formula, symmetry, functional, intrinsic ferroelectric switching field Esw [MV/cm]
Cu1 In5 K4 Se10, No. 9, a switching path (energies and Berry phases in r2SCAN+rVV10), 22.8